1. LiAgMn2TiSe6 [P312]: WC net magnetic moment μ 0.71 μ_B/atom
2. orthorhombic Al8CuRu3(010) slab [Immm, No. 71], 8.3 Å film: r²SCAN (remark: doubtful) work function Φ 3.25 eV
3. rhombohedral BaSrTe2(11-20) slab [R3m, No. 160], 7.0 Å film: r²SCAN CBM depth below vacuum 2.06 eV
4. tetragonal GeHgK2Se4 [I-42m, No. 121]: r²SCAN conduction-band effective mass 0.45 mₑ
5. monoclinic Al3In2P5 [C2, No. 5], Ge_In defect, 1 in 6: optB88-vdW calculated largest spacing between adjacent energy levels near the Fermi level 1.407 eV, calculated E_LUMO − E_HOMO 0.000 eV
6. rhombohedral Al2C3Ta2Ti3 [R3m, No. 160], Sn_Al defect (next to 6 Al, 3 Ta and 3 Ti), 1 in 8: r²SCAN lattice parameter a 3.088 Å, cell length c 48.89 Å, avg. dopant–NN distance (12 neighbors) 2.992 Å, relative change in mean atomic volume 0.672 %
7. Co2Fe3Mn2, slab cut parallel to the (110) plane, about 11 Å thick (on the ordered crystal's own axes): WC net magnetic moment μ 1.88 μ_B/atom
8. orthorhombic Al5PRu6(001) slab [Immm, No. 71], 18.8 Å film: r²SCAN work function Φ 4.74 eV
9. rhombohedral FeNb3Zr2 [R-3m, No. 166]: PBEsol DOS within ~0.4 eV of EF 0.930 states/eV per atom, Hill-averaged shear modulus GH 51.48 GPa, Young's modulus (Voigt–Reuss–Hill average) 139.6 GPa, stiffness matrix element C11 232.1 GPa, stiffness matrix element C12 116.7 GPa, stiffness matrix element C13 134.3 GPa
10. monoclinic AsRhTe [P21/c, No. 14]: PBEsol formation energy -0.51 eV/atom
11. tetragonal MoNiPdPt [P4mm, No. 99], v_Mo^× defect, 32-atom cell, from the pure elements: PBEsol ΔEf 2.52 eV
12. orthorhombic Cu2GeS3 [Imm2, No. 44], O_S defect (next to 2 Cu and 2 Ge), 1 in 15: PBEsol substitution energy -0.80 eV
13. rhombohedral Co6Nb2Ta5 [R-3m, No. 166]: HSE03 DOS within ~0.4 eV of EF 0.751 states/eV per atom
14. tetragonal Ag5F8La [I-4m2, No. 119]: vdW-DF-cx calculated largest spacing between adjacent energy levels near the Fermi level 0.819 eV, calculated E_LUMO − E_HOMO 0.819 eV
15. orthorhombic SSe [P212121, No. 19], As_S defect (site 2 of 2), 1 in 16: DD-r2SCANH (remark: doubtful) calculated largest spacing between adjacent energy levels near the Fermi level 1.274 eV
16. tetragonal Ag2Au2La(100) slab [I4/mmm, No. 139], 8.0 Å film: HISS work function Φ 3.44 eV